ωB97M-V//ωB97X-D3(BJ) gives gaseous CoCl2(C2H4)⁻ (anion of: dichloro(ethylene)cobalt) a ground-state spin multiplicity of 3.
rev-vdW-DF2 predicts that the reaction Ru(EtCp)2* → Ru(cyclo[C(CHCH3)CHCHCHCH])(EtCp)* + H* on Ru(0001) precovered with 1.3 (EtCp) per nm² (1.59 nm² cell) has a C-H distance in the transition state (breaking bond) of 1.44 Å, a magnitude of the transition state's imaginary frequency (rigid slab) of 830 cm-1, a net Bader charge on the adsorbate in the transition state of -0.18 e and a zero-point correction to the forward barrier of -0.15 eV.
r²SCAN-D4//ωB97X-D3(BJ) gives gaseous MnO3 (name: manganese trioxide) (remark: the double hybrid and the other functionals disagree) a vertical ionization energy of 11.84 eV.
r²SCAN molecular dynamics predicts that one impact of a neutral 25 eV Ar atom on bare W(110) (incident along the normal, on a line that passes 0.87 Å from W at the top and 0.84 Å from W 2.1 Å below the top, slab at 0 K, depths below the host's highest atom, negative above it) (remark: one trajectory, not a mean) has a kinetic energy of the slab (at 36.6 fs) of 6.48 eV, a kinetic energy of the slab (at 45.7 fs) of 7.19 eV, a kinetic energy of the slab (at 62.5 fs) of 4.74 eV, a kinetic energy of the slab (at 77.8 fs) of 4.54 eV, a kinetic energy of the slab (at 85.4 fs) of 4.52 eV and a kinetic energy of the slab (at 100.5 fs) of 3.27 eV.
r²SCAN + spin-orbit coupling predicts that V<sub>2</sub>GaC (space group P6<sub>3</sub>/mmc, No. 194) (r2SCAN structure) has a product ρλ of resistivity and mean free path (constant mean free path, along a) of 9.92 ×10⁻¹⁶ Ω m², a product ρλ of resistivity and mean free path (constant mean free path, along c) of 19.7 ×10⁻¹⁶ Ω m² and a product ρλ of resistivity and mean free path (constant mean free path, from the conductivity's mean over directions) of 11.9 ×10⁻¹⁶ Ω m².
ωB97M-V//r²SCAN+rVV10 gives the reaction Zr* + 4 F* + 4 HBr(g) → Zr vacancy + ZrBr4(g) + 4 HF(g) at a top Zr atom (originally bonded to 6 F) on ZrF<sub>4</sub>(100) in the β phase (1.54 nm² cell) (remark: r2SCAN+rVV10 missed its lab check on which materials etch) an overall reaction energy per atom removed of 4.34 eV.
r2SCAN meta-GGA predicts that Ni at the coincidence interface of Ru(0001) with β-Si3N4(0001) (substituting for Ru 1.1 Å from the interface plane, one solute atom per 1.58 nm², matched at 25:3 surface cells, rotated by 30°, Si3N4 strained by 2.6% and 2.6%) (remark: not checked against measurements; an idealized interface, with no sites tried inside the Si3N4) has a segregation energy from a substitutional site in bulk Ru (negative if bound) of -0.49 eV.
r²SCAN on r²SCAN+rVV10 geometries predicts that a C atom (in C9H15Pt; bonded to 3 H and Pt; C-Pt 2.04 Å; one of 2 alike) of the adsorbed product of the step Pt(MeCp)Me3 → C9H15Pt* + H* (Pt(MeCp)Me3 dissociates at a C-H bond of the ring's methyl) on bare Ir(111) (coverage 0.98 per nm²) (remark: the product may have lower forms; a charge-transfer final state, so the main line may lie higher) has a Bader charge of C (with the core hole, counting its charge) of -1.05 e and an adsorbate's gain of Bader electrons with the core hole (which overstates the charge transfer) of 0.86.